Calculated properties

Ag2ZnF5 [Cmcm] by r²SCAN+SOC → formation energy -1.68 eV/atom
monoclinic Bi₄Pt₂Ni₂Ti₃ [C2, monoclinic] by SevenNet-0+D3(BJ) (machine-learned potential) → formation energy -0.38 eV/atom